Q: What does HSE06 give for Al3As2P in #186?
A: The computed band gap is 2.35 eV.

Q: What does r2SCAN+rVV10 give for CdHfScZn in #99?
A: The computed band gap is 0.00 eV.